First-principles data

amorphous phase of In-Ga-Zn-O with 3:1:1 cation stoichiometry, O atom (bonded to 3 In and 1 Ga at 1.87 to 2.22 Å), defect-free, melt-quenched sample 3 | r2SCAN (remark: such values missed their lab check; a learned potential made the glass; the sign means little, as η is near 1) | ¹⁷O quadrupole coupling constant (C_Q): 2.31 MHz | asymmetry η_Q of the quadrupole coupling tensor: 0.98
C₂F₅⁻ formation through loss of neutral CF₃ in DEA to gaseous C₃F₈, parent molecule: octafluoropropane | PBE0-D3(BJ)//ωB97X-D3(BJ) (remark: not checked against measurements) | 0 K thermochemical threshold energy: 2.06 eV
amorphous Al2O3 with 7.2 OH per nm², reaction PhPO3H2 → PC6H6O3* + H* (PhPO3H2 = phenylphosphonic acid), 1.11 nm² cell, gas at 10 Pa | transition-state theory on r2SCAN+rVV10 (remark: this method missed its lab check on sticking probabilities; includes a surface proton's move; no saddle was found; one patch of a glass that a learned potential made; the slab has a lower form) | log10 of the one-way (forward) rate per site in s⁻¹ at 250 °C, with no reverse reaction: 4.3
amorphous InGaZnO4 of low density (4.75 g/cm³), O atom (bonded to 1 In, 1 Ga and 1 Zn; 3.23 Å from the defect) at interstitial H (charge -1; as H on metal; nearest metals In at 1.8 Å, Ga at 3.0 Å, Ga at 3.0 Å, In at 3.0 Å and Zn at 3.1 Å) | r2SCAN (remark: not checked against measurements; a learned potential made the glass; usually not the lowest form at this charge; without the cell's charged background, about 0.2 eV higher per unit of positive charge; with the core hole its sign may differ) | initial-state O 1s core-level shift (CLS) from the mean O binding energy in the defect-free film: -0.31 eV | initial-state O 1s core-level binding energy shift relative to the same atom in the defect-free structure: -0.57 eV
fluorinated (001) surface of monoclinic HfO₂ with a bridging F coverage of 7.6 nm⁻², surface O atom (bonded to 2 Hf; 0.2 Å below the surface's top heavy atom; one of 4 alike) | r2SCAN ΔSCF on r2SCAN+rVV10 geometries (remark: its lab check passed, but had no case like this; one of several forms of this termination; the surface is metastable, as it has a lower form) | O 1s core-electron binding energy (CEBE) relative to vacuum after calibration to a single measured line: 535.68 eV | ΔBE(O 1s) vs. the substrate peak: -0.76 eV | initial-state contribution to the substrate-referenced oxygen 1s binding-energy shift: -0.95 eV | final-state relaxation term in BE(O 1s) − BE(substrate O 1s): 0.19 eV
a-In-Ga-O (cation ratio In:Ga = 2:1), O atom (bonded to 2 In and 1 Ga; 1.62 Å from the defect) at interstitial H (charge -1; as a hydroxyl; nearest metals In at 2.4 Å, In at 2.6 Å, In at 2.7 Å, In at 2.8 Å and Ga at 3.1 Å) | r2SCAN (remark: not checked against measurements; a learned potential made the glass; metals trap two of the electrons, and in HSE06 such forms are almost never as stable as charge +1; without the cell's charged background, about 0.2 eV higher per unit of positive charge; with the core hole its sign may differ) | initial-state O 1s core-level shift (CLS) from the mean O binding energy in the defect-free film: -0.14 eV | initial-state O 1s core-level binding energy shift relative to the same atom in the defect-free structure: 0.44 eV
gas-phase dissociative electron attachment e⁻ + SnMe3I → SnMe3⁻ + I | PBE0-D3(BJ)//ωB97X-D3(BJ) (remark: not checked against measurements) | 0 K thermochemical threshold energy: 1.61 eV
the gas-phase protolysis SnCl4 + N2H4 → Sn(NH2NH)Cl3 + HCl | PW6B95-D3(BJ)//ωB97X-D3(BJ) | enthalpy of reaction at 298 K: 67.7 kJ mol⁻¹
Ag (space group Fm3̄m), hydrogen interstitial defect (Hᵢ), another low-energy configuration, H with 4 neighboring Ag, 1.78 Å from the closest Ag site of the perfect crystal | PBEsol on rescaled r2SCAN geometries (remark: not checked against measurements) | ΔE without ZPE vs. the lowest-energy r2SCAN site (H next to 6 Ag): 0.14 eV
MoSe₂/WSe₂/MoSe₂ trilayer with AbA BcB CaC stacking (bottom to top), atomic planes listed from the bottom, A/B/C for anions, layers strained to share one in-plane unit cell | LDA (remark: not checked against measurements) | interlayer distance between the facing atomic planes of layers 1 and 2 from the bottom: 3.067 Å | interlayer distance between the facing atomic planes of layers 2 and 3 from the bottom: 3.057 Å
aqueous half-reaction [RuOF5]⁻ + 2 H⁺ + 2 e⁻ ⇌ [RuF5(H2O)]⁻ | PBE0-D3(BJ)/SMD//B3LYP-D4 with no outer waters (remark: the same calculation in ωB97M-V/SMD missed its lab check; the method's mean absolute error on like measurements is 0.38 V; a closed shell was kept, though an open one is lower) | standard reduction potential on the SHE scale: 1.72 V
4H-SiC, fluorine-on-carbon substitution (F(C)), C(k) site, total magnetization 0 μ_B (q = +1) and 1 μ_B (q = 0) | DD-r2SCAN (remark: from an extrapolated curve; such values missed their lab check) | reorganisation energy λ for q = 0, starting at the q = +1 equilibrium geometry: 0.55 eV | Huang–Rhys factor S for relaxation in charge state 0 from the geometry of charge state +1: 13
SiHF₂_ads → SiF₂_ads + H_ads on silicon-terminated TiSi₂(111) with the C54 structure | harmonic transition-state theory on RPBE//rev-vdW-DF2 | decadic logarithm of the forward rate coefficient in s⁻¹ at 200 °C: 10.5 | decadic logarithm of the forward rate coefficient in s⁻¹ at 300 °C: 10.8 | decadic logarithm of the forward rate coefficient in s⁻¹ at 400 °C: 11.0 | log10(k_rev/s⁻¹) at 300 °C, per site at unit coverages: 10.3
amorphous In-Zn oxide (In:Zn = 1:3), O atom (bonded to 2 In and 2 Zn; 2.45 Å from the defect) at an O vacancy holding one H (charge -1; as H on metal; the missing O was bonded to 1 In and 3 Zn; nearest metals In at 1.4 Å, Zn at 1.8 Å, Zn at 2.1 Å, Zn at 2.7 Å and Zn at 3.3 Å) | r2SCAN (remark: such values missed their lab check; a learned potential made the glass; it may ionize in a larger cell; metals trap two of the electrons, and in HSE06 such forms are almost never as stable as charge +1; the sign means little, as η is near 1) | ¹⁷O quadrupole coupling constant (C_Q): 1.58 MHz | asymmetry η_Q of the quadrupole coupling tensor: 1
homogeneous gas reaction SiH₂I₂ + SiH₂ → SiH₂ISiH₂I (bond insertion) | PBE0-D3(BJ)//ωB97X-D3(BJ) | enthalpy of reaction at 298 K: -255.6 kJ mol⁻¹
Ni₂Si (nickel silicide) (space group Pnma), titanium-on-silicon substitution (Ti(Si)) | r2SCAN | ΔV_rel, 192-site supercell: 4.2 Å³ | minimum interatomic distance between the defect atom and Ni: 2.38 Å | Ti defect-atom offset from the site center, Δr: 0.16 Å | Q_Bader(Ti), defect atom: 1.42 e